DFT results

Compound & Case & Theory & Remark & Oxygen K-edge XAS onset (0.25 Mb cross-section threshold) [eV] & Normalized first moment of the O K-edge XAS spectrum over 528–548 eV [eV] & Oxygen K-edge absorption peak energy (1st of 2 peaks) [eV] & E$_{peak}$ (O K-edge XAS, 2nd of 2 peaks) [eV] \\
\hline
low-density non-crystalline InGaZnO$_4$ (mass density 4.75 g/cm³) & O atom (neighbours Ga at 1.83 Å (which has 4 O), Ga at 1.87 Å (4 O), In at 2.36 Å (6 O)), defect-free melt-quenched model 8, after rearrangement to a lower-energy configuration, 1 eV broadening, energies calibrated against the measured peak of ZnO & r2SCAN with a full core hole & such values missed their lab check; a learned potential made the glass & 531.78 & 538.44 & 533.9 & 540.4 \\